First-principles data

amorphous gallium-zinc oxide (5:1 Ga:Zn), H atom (neighbours Ga at 1.75 Å (which has 4 O), Ga at 2.03 Å (3 O), Ga at 2.19 Å (3 O); nearest O at 2.33 and 2.64 Å) at an O vacancy holding one H (charge 0; as H on metal; the missing O was bonded to 3 Ga; nearest metals Ga at 1.3 Å, Ga at 1.7 Å, Ga at 2.8 Å, Ga at 3.3 Å and Ga at 3.5 Å) by LAK on r2SCAN geometries (remark: not checked against measurements; a learned potential made the glass; this form is never the stable one in HSE06) => ¹H isotropic hyperfine coupling constant 151 MHz, smallest-magnitude principal value of the ¹H hyperfine tensor 139 MHz, principal ¹H hyperfine coupling constant of intermediate magnitude 140 MHz, ¹H hyperfine coupling tensor principal component (largest in magnitude) 173 MHz
amorphous oxide with a metal composition of In:Ga:Zn = 1:3:2, H atom (neighbours Zn at 1.60 Å (which has 3 O), Ga at 1.95 Å (4 O); nearest O at 2.46 and 2.52 Å) at an O vacancy holding one H (charge 0; as H on metal; the missing O was bonded to 2 Ga and 1 Zn; nearest metals Ga at 1.9 Å, Zn at 1.9 Å, Ga at 2.5 Å, Ga at 3.2 Å and In at 3.4 Å) by r²SCAN (remark: not checked against measurements; a learned potential made the glass; this form is never the stable one in HSE06) => ¹H isotropic hyperfine coupling constant 10.2 MHz, smallest-magnitude principal value of the ¹H hyperfine tensor 9.0 MHz, principal ¹H hyperfine coupling constant of intermediate magnitude 9.5 MHz, ¹H hyperfine coupling tensor principal component (largest in magnitude) 12.1 MHz
amorphous indium-zinc oxide (1:2 In:Zn), H atom (neighbours Zn at 2.16 Å (which has 5 O); nearest O at 2.24 and 2.46 Å) with the most spin in its sphere at interstitial H (charge 0; as H on metal; nearest metals Zn at 2.2 Å, In at 2.5 Å, In at 2.6 Å, In at 2.9 Å and Zn at 3.0 Å) by r²SCAN (remark: a learned potential made the glass; the structure isn't a minimum in HSE06; this form is never the stable one in HSE06) => ¹H isotropic hyperfine coupling constant 1184 MHz, smallest-magnitude principal value of the ¹H hyperfine tensor 1178 MHz, principal ¹H hyperfine coupling constant of intermediate magnitude 1185 MHz, ¹H hyperfine coupling tensor principal component (largest in magnitude) 1188 MHz
amorphous InGaZnO4 quenched at 3 K/ps, H atom (neighbours Zn at 1.82 Å (which has 4 O); nearest O at 2.52 and 2.54 Å) with the most spin in its sphere at interstitial H (charge 0; as H on metal; nearest metals Zn at 1.8 Å, Ga at 2.7 Å, Zn at 2.8 Å, Ga at 3.1 Å and Ga at 3.2 Å) by HSE06 on r2SCAN geometries (remark: a learned potential made the glass; this form is never the stable one in HSE06) => ¹H isotropic hyperfine coupling constant 1210 MHz, smallest-magnitude principal value of the ¹H hyperfine tensor 1208 MHz, principal ¹H hyperfine coupling constant of intermediate magnitude 1210 MHz, ¹H hyperfine coupling tensor principal component (largest in magnitude) 1213 MHz
amorphous indium-gallium oxide (2:1 In:Ga), H atom (neighbours Ga at 1.60 Å (which has 3 O), Ga at 2.05 Å (4 O); nearest O at 2.52 and 2.69 Å) at an O vacancy holding one H (charge 0; as H on metal; the missing O was bonded to 2 In and 2 Ga; nearest metals Ga at 1.9 Å, Ga at 2.1 Å, In at 2.2 Å, In at 2.6 Å and Ga at 3.4 Å) by HSE06 on r2SCAN geometries (remark: not checked against measurements; a learned potential made the glass; it may ionize in a larger cell; this form is never the stable one in HSE06) => ¹H isotropic hyperfine coupling constant 30.3 MHz, smallest-magnitude principal value of the ¹H hyperfine tensor 22.5 MHz, principal ¹H hyperfine coupling constant of intermediate magnitude 23.5 MHz, ¹H hyperfine coupling tensor principal component (largest in magnitude) 44.9 MHz
amorphous oxide with a metal composition of In:Ga:Zn = 2:1:1, H atom (neighbours Ga at 1.90 Å (which has 5 O); nearest O at 2.36 and 2.55 Å) with the most spin in its sphere at interstitial H (charge 0; as H on metal; nearest metals Ga at 1.9 Å, Zn at 2.6 Å, Ga at 2.7 Å, Ga at 2.8 Å and In at 2.9 Å) by HSE06 on r2SCAN geometries (remark: a learned potential made the glass; this form is never the stable one in HSE06) => ¹H isotropic hyperfine coupling constant 1165 MHz, smallest-magnitude principal value of the ¹H hyperfine tensor 1160 MHz, principal ¹H hyperfine coupling constant of intermediate magnitude 1164 MHz, ¹H hyperfine coupling tensor principal component (largest in magnitude) 1172 MHz
amorphous In-Ga-Zn oxide (In:Ga:Zn = 1:1:4), H atom (neighbours Zn at 1.68 Å (which has 3 O), Zn at 1.70 Å (3 O); nearest O at 2.22 and 2.37 Å; H at 2.27 Å) at an O vacancy holding two H (charge +1; as two H on metals; the missing O was bonded to 1 In and 3 Zn; nearest metals Zn at 1.8 Å, Zn at 1.9 Å, Zn at 2.1 Å, In at 2.6 Å and Ga at 3.2 Å) by LAK on r2SCAN geometries (remark: a learned potential made the glass; this form is never the stable one in HSE06) => ¹H isotropic hyperfine coupling constant 543 MHz, smallest-magnitude principal value of the ¹H hyperfine tensor 541 MHz, principal ¹H hyperfine coupling constant of intermediate magnitude 544 MHz, ¹H hyperfine coupling tensor principal component (largest in magnitude) 545 MHz
amorphous In-Ga-Zn oxide (In:Ga:Zn = 1:1:2), H atom (neighbours Zn at 1.73 Å (which has 3 O), Zn at 1.96 Å (4 O); nearest O at 2.28 and 2.52 Å) at interstitial H (charge 0; as H on metal; nearest metals Zn at 1.7 Å, Zn at 2.0 Å, Ga at 2.6 Å, Ga at 3.3 Å and In at 3.3 Å) by LAK on r2SCAN geometries (remark: a learned potential made the glass; the structure isn't a minimum in HSE06; this form is never the stable one in HSE06) => ¹H isotropic hyperfine coupling constant 743 MHz, smallest-magnitude principal value of the ¹H hyperfine tensor 742 MHz, principal ¹H hyperfine coupling constant of intermediate magnitude 743 MHz, ¹H hyperfine coupling tensor principal component (largest in magnitude) 746 MHz
amorphous oxide with a metal composition of In:Ga:Zn = 1:2:1, H that isn't a hydroxyl's at interstitial H (charge 0; with a neutral H atom or a hole on O) by HSE06 on r2SCAN geometries (remark: a learned potential made the glass; such forms are almost never the stable ones; some sites aren't minima in HSE06; some sites ionize in HSE06) => ¹H hyperfine Fermi contact term (9-site average) 1072 MHz, lowest ¹H Fermi contact hyperfine coupling among 9 sites 850 MHz, maximum ¹H Fermi contact term among 9 sites 1263 MHz, spread (1 s.d.) of the isotropic hyperfine constant a_iso of ¹H among 9 sites 125 MHz
amorphous oxide with a metal composition of In:Ga:Zn = 1:3:6, H atom (neighbours Zn at 1.72 Å (which has 3 O), Zn at 1.76 Å (3 O); nearest O at 2.48 and 2.79 Å) at an O vacancy holding two H (charge +1; as two H on metals; the missing O was bonded to 4 Zn; nearest metals Zn at 1.8 Å, Zn at 2.1 Å, Zn at 2.5 Å, Zn at 2.8 Å and Ga at 3.4 Å) by r²SCAN (remark: a learned potential made the glass; the structure isn't a minimum in HSE06; this form is never the stable one in HSE06) => ¹H isotropic hyperfine coupling constant 312 MHz, smallest-magnitude principal value of the ¹H hyperfine tensor 310 MHz, principal ¹H hyperfine coupling constant of intermediate magnitude 312 MHz, ¹H hyperfine coupling tensor principal component (largest in magnitude) 313 MHz
amorphous gallium-zinc oxide (1:2 Ga:Zn), H atom (neighbours Zn at 1.85 Å (which has 4 O), Zn at 1.86 Å (4 O); nearest O at 2.37 and 2.47 Å) with the most spin in its sphere at interstitial H (charge 0; as H on metal; nearest metals Zn at 1.9 Å, Zn at 1.9 Å, Zn at 2.8 Å, Ga at 2.9 Å and Ga at 3.4 Å) by LAK on r2SCAN geometries (remark: a learned potential made the glass; the structure isn't a minimum in HSE06; this form is never the stable one in HSE06) => ¹H isotropic hyperfine coupling constant 903 MHz, smallest-magnitude principal value of the ¹H hyperfine tensor 901 MHz, principal ¹H hyperfine coupling constant of intermediate magnitude 903 MHz, ¹H hyperfine coupling tensor principal component (largest in magnitude) 906 MHz
amorphous oxide with a metal composition of In:Ga:Zn = 2:3:1, H atom (neighbours Ga at 1.57 Å (which has 3 O); nearest O at 2.49 and 2.64 Å) at an O vacancy holding one H (charge 0; as H on metal; the missing O was bonded to 1 In and 2 Ga; nearest metals In at 2.0 Å, Zn at 2.2 Å, In at 3.1 Å, Ga at 3.2 Å and Ga at 3.2 Å) by HSE06 on r2SCAN geometries (remark: not checked against measurements; a learned potential made the glass; this form is never the stable one in HSE06) => ¹H isotropic hyperfine coupling constant 3.9 MHz, smallest-magnitude principal value of the ¹H hyperfine tensor 3.1 MHz, principal ¹H hyperfine coupling constant of intermediate magnitude 3.3 MHz, ¹H hyperfine coupling tensor principal component (largest in magnitude) 5.4 MHz
amorphous indium-zinc oxide (1:1 In:Zn), H atom (neighbours Zn at 1.76 Å (which has 4 O), Zn at 1.85 Å (4 O); nearest O at 2.41 and 2.43 Å) with the most spin in its sphere at interstitial H (charge 0; as H on metal; nearest metals Zn at 1.8 Å, Zn at 1.8 Å, In at 3.6 Å, In at 3.6 Å and Zn at 3.6 Å) by HSE06 on r2SCAN geometries (remark: a learned potential made the glass; this form is never the stable one in HSE06) => ¹H isotropic hyperfine coupling constant 920 MHz, smallest-magnitude principal value of the ¹H hyperfine tensor 919 MHz, principal ¹H hyperfine coupling constant of intermediate magnitude 920 MHz, ¹H hyperfine coupling tensor principal component (largest in magnitude) 922 MHz
amorphous oxide with a metal composition of In:Ga:Zn = 3:1:2, H that isn't a hydroxyl's at an O vacancy holding one H (charge 0; with one electron trapped on metals) by r²SCAN (remark: not checked against measurements; a learned potential made the glass; such forms are almost never the stable ones; most sites may ionize in a larger cell) => ¹H hyperfine Fermi contact term (4-site average) 65 MHz, lowest ¹H Fermi contact hyperfine coupling among 4 sites 31 MHz, maximum ¹H Fermi contact term among 4 sites 103 MHz, spread (1 s.d.) of the isotropic hyperfine constant a_iso of ¹H among 4 sites 29 MHz
amorphous indium-gallium oxide (1:5 In:Ga), H atom (neighbours Ga at 1.61 Å (which has 4 O), Ga at 1.75 Å (4 O); nearest O at 2.38 and 2.44 Å) at an O vacancy holding one H (charge 0; as H on metal; the missing O was bonded to 3 Ga; nearest metals Ga at 1.6 Å, Ga at 1.9 Å, Ga at 2.3 Å, Ga at 3.4 Å and Ga at 3.6 Å) by LAK on r2SCAN geometries (remark: not checked against measurements; a learned potential made the glass; this form is never the stable one in HSE06) => ¹H isotropic hyperfine coupling constant 10.9 MHz, smallest-magnitude principal value of the ¹H hyperfine tensor 9.4 MHz, principal ¹H hyperfine coupling constant of intermediate magnitude 10.1 MHz, ¹H hyperfine coupling tensor principal component (largest in magnitude) 13.3 MHz
amorphous Ga2O3, H that isn't a hydroxyl's at interstitial H (charge 0; with a neutral H atom or a hole on O) by LAK on r2SCAN geometries (remark: not checked against measurements; a learned potential made the glass; such forms are almost never the stable ones; some sites aren't minima in HSE06; some sites ionize in HSE06) => ¹H hyperfine Fermi contact term (7-site average) 1102 MHz, lowest ¹H Fermi contact hyperfine coupling among 7 sites 859 MHz, maximum ¹H Fermi contact term among 7 sites 1373 MHz, spread (1 s.d.) of the isotropic hyperfine constant a_iso of ¹H among 7 sites 233 MHz, isotropic ¹H hyperfine coupling (mean over the 3 sites where it's bonded to 1 Ga) 936 MHz, isotropic ¹H hyperfine coupling (mean over the 3 sites where it's bonded to no metal) 1348 MHz
amorphous gallium-zinc oxide (1:5 Ga:Zn), H atom (neighbours Zn at 1.73 Å (which has 4 O), Zn at 1.80 Å (4 O); nearest O at 2.47 and 2.67 Å) at interstitial H (charge 0; as H on metal; nearest metals Zn at 1.7 Å, Zn at 1.8 Å, Zn at 3.0 Å, Zn at 3.2 Å and Zn at 3.3 Å) by LAK on r2SCAN geometries (remark: a learned potential made the glass; this form is never the stable one in HSE06) => ¹H isotropic hyperfine coupling constant 567 MHz, smallest-magnitude principal value of the ¹H hyperfine tensor 566 MHz, principal ¹H hyperfine coupling constant of intermediate magnitude 567 MHz, ¹H hyperfine coupling tensor principal component (largest in magnitude) 568 MHz
amorphous In-Zn oxide (In:Zn = 1:3), H atom (neighbours Zn at 1.74 Å (which has 5 O), Zn at 1.84 Å (4 O); nearest O at 2.30 and 2.35 Å) with the most spin in its sphere at interstitial H (charge 0; as H on metal; nearest metals Zn at 1.7 Å, Zn at 1.8 Å, Zn at 2.8 Å, Zn at 2.9 Å and In at 2.9 Å) by r²SCAN (remark: a learned potential made the glass; the structure isn't a minimum in HSE06; this form is never the stable one in HSE06) => ¹H isotropic hyperfine coupling constant 760 MHz, smallest-magnitude principal value of the ¹H hyperfine tensor 758 MHz, principal ¹H hyperfine coupling constant of intermediate magnitude 760 MHz, ¹H hyperfine coupling tensor principal component (largest in magnitude) 763 MHz
amorphous In-Ga-Zn oxide (In:Ga:Zn = 3:1:1), H atom (neighbours In at 1.84 Å (which has 5 O), In at 1.96 Å (4 O); nearest O at 2.79 and 2.80 Å) at an O vacancy holding one H (charge 0; as H on metal; the missing O was bonded to 3 In; nearest metals In at 2.0 Å, In at 2.1 Å, In at 2.1 Å, Ga at 3.5 Å and In at 3.8 Å) by HSE06 on r2SCAN geometries (remark: not checked against measurements; a learned potential made the glass; it may ionize in a larger cell; this form is never the stable one in HSE06) => ¹H isotropic hyperfine coupling constant 94 MHz, smallest-magnitude principal value of the ¹H hyperfine tensor 90.0 MHz, principal ¹H hyperfine coupling constant of intermediate magnitude 92.0 MHz, ¹H hyperfine coupling tensor principal component (largest in magnitude) 99.0 MHz
amorphous In-Ga-Zn oxide (In:Ga:Zn = 4:1:1), H that isn't a hydroxyl's at interstitial H (charge 0; with a neutral H atom or a hole on O) by r²SCAN (remark: a learned potential made the glass; such forms are almost never the stable ones; most sites ionize in HSE06) => ¹H hyperfine Fermi contact term (5-site average) 972 MHz, lowest ¹H Fermi contact hyperfine coupling among 5 sites 844 MHz, maximum ¹H Fermi contact term among 5 sites 1127 MHz, spread (1 s.d.) of the isotropic hyperfine constant a_iso of ¹H among 5 sites 118 MHz
amorphous indium-zinc oxide (1:5 In:Zn), H that isn't a hydroxyl's at interstitial H (charge 0; with a neutral H atom or a hole on O) by HSE06 on r2SCAN geometries (remark: a learned potential made the glass; such forms are almost never the stable ones; some sites aren't minima in HSE06; some sites ionize in HSE06) => ¹H hyperfine Fermi contact term (10-site average) 740 MHz, lowest ¹H Fermi contact hyperfine coupling among 10 sites 412 MHz, maximum ¹H Fermi contact term among 10 sites 991 MHz, spread (1 s.d.) of the isotropic hyperfine constant a_iso of ¹H among 10 sites 165 MHz
amorphous oxide with a metal composition of In:Ga:Zn = 5:1:6, H atom (neighbours Zn at 1.67 Å (which has 3 O), Zn at 1.73 Å (4 O); nearest O at 2.38 and 2.52 Å) with the most spin in its sphere at interstitial H (charge 0; as H on metal; nearest metals Zn at 1.7 Å, Zn at 1.7 Å, In at 3.0 Å, Ga at 3.3 Å and Zn at 3.7 Å) by r²SCAN (remark: a learned potential made the glass; the structure isn't a minimum in HSE06; this form is never the stable one in HSE06) => ¹H isotropic hyperfine coupling constant 536 MHz, smallest-magnitude principal value of the ¹H hyperfine tensor 534 MHz, principal ¹H hyperfine coupling constant of intermediate magnitude 535 MHz, ¹H hyperfine coupling tensor principal component (largest in magnitude) 539 MHz
amorphous gallium-zinc oxide (2:1 Ga:Zn), H atom (neighbours Ga at 1.56 Å (which has 3 O), Zn at 1.95 Å (4 O); nearest O at 2.40 and 2.62 Å) at an O vacancy holding one H (charge 0; as H on metal; the missing O was bonded to 2 Ga and 1 Zn; nearest metals Zn at 1.6 Å, Ga at 1.9 Å, Ga at 2.2 Å, Zn at 3.3 Å and Zn at 3.6 Å) by LAK on r2SCAN geometries (remark: not checked against measurements; a learned potential made the glass; this form is never the stable one in HSE06) => ¹H isotropic hyperfine coupling constant 6.7 MHz, smallest-magnitude principal value of the ¹H hyperfine tensor 5.1 MHz, principal ¹H hyperfine coupling constant of intermediate magnitude 5.9 MHz, ¹H hyperfine coupling tensor principal component (largest in magnitude) 9.1 MHz
amorphous In-Ga-Zn oxide (In:Ga:Zn = 2:1:2), H atom (neighbours Zn at 1.70 Å (which has 4 O); nearest O at 2.32 and 2.50 Å) with the most spin in its sphere at interstitial H (charge 0; as H on metal; nearest metals Zn at 1.7 Å, Zn at 2.8 Å, Ga at 2.9 Å, In at 3.2 Å and In at 3.3 Å) by HSE06 on r2SCAN geometries (remark: a learned potential made the glass; the structure isn't a minimum in HSE06; this form is never the stable one in HSE06) => ¹H isotropic hyperfine coupling constant 1060 MHz, smallest-magnitude principal value of the ¹H hyperfine tensor 1059 MHz, principal ¹H hyperfine coupling constant of intermediate magnitude 1060 MHz, ¹H hyperfine coupling tensor principal component (largest in magnitude) 1062 MHz